{"compound": "ZnCoBr₄", "system": "sheet", "method": "DFT-HSE06", "CBM depth below vacuum [eV]": 4.42}
{"compound": "Cs₆Cl₅Br", "space_group": "Cmmm, No. 65", "system": "neutral V_Cl center (site 1 of 3), 24-atom cell", "method": "DFT-PBEsol", "calculated energy of the lowest unoccupied state relative to the highest occupied state [eV]": 0.103}